## rhombohedral ordered ZnSe0.75Te0.25 (R3m)
BEEF-vdW results
remark: without LO-TO splitting
top optical phonon: 221 cm⁻¹

## tetragonal NTiY (P4/nmm)
DFT-r2SCAN results
remark: without LO-TO splitting
top optical phonon: 525 cm⁻¹

## orthorhombic Co3LaPd2 (Cmmm), under uniaxial strain of -1% in the [010] direction
DFT-PBEsol results
remark: without LO-TO splitting
top optical phonon: 302 cm⁻¹

## tetragonal BaGaPtSn2 (I4mm)
PET-OMat-S (machine-learned potential) results
remark: without LO-TO splitting
top optical phonon: 175 cm⁻¹

## rhombohedral HgPb4SSe4 (R3m)
DFT-r2SCAN results
remark: without LO-TO splitting
top optical phonon: 224 cm⁻¹

## cubic NbRh3 (Pm-3m), biaxially strained by +1.5% in the (110) plane
DFT-PBEsol results
remark: without LO-TO splitting
top optical phonon: 225 cm⁻¹

## orthorhombic BiGeNd (Cmcm)
SevenNet-l3i5 (machine-learned potential) results
remark: without LO-TO splitting
top optical phonon: 138 cm⁻¹

## trigonal ordered Mg0.5Hg0.25Zn0.25S (P3m1), at a pressure of 1 GPa
DFT-r2SCAN results
remark: without LO-TO splitting
top optical phonon: 393 cm⁻¹

## NiAs-type CuSn (P63/mmc)
DFT-HSE06 results
remark: without LO-TO splitting
top optical phonon: 225 cm⁻¹

## cubic CuLiS (F-43m)
PET-OMat-S (machine-learned potential) results
remark: without LO-TO splitting
top optical phonon: 366 cm⁻¹

## tetragonal ordered Mg0.2Zn0.8S (I-4m2)
DFT-PBEsol results
remark: without LO-TO splitting
top optical phonon: 405 cm⁻¹

## monoclinic PtS2SeSnTe (C2/m), under uniaxial strain of -1.2% in the [010] direction
rVV10 results
remark: without LO-TO splitting
top optical phonon: 282 cm⁻¹

## orthorhombic ordered V3Mo0.5W1.5 (Amm2), using the Nb6MoW3 cell parameters
PET-MAD-S 1.6 (machine-learned potential) results
remark: without LO-TO splitting
top optical phonon: 221 cm⁻¹

## tetragonal ordered InP0.6As0.4 (I-4m2)
PET-OMAD-S (machine-learned potential) results
remark: without LO-TO splitting
top optical phonon: 318 cm⁻¹

## rhombohedral In5NP4 (R3m), under uniaxial strain of +1.5% in the [0001] direction
DFT-r2SCAN results
remark: without LO-TO splitting
top optical phonon: 498 cm⁻¹

## NiO2F (C2221)
DFT-PBEsol results
remark: without LO-TO splitting
top optical phonon: 1075 cm⁻¹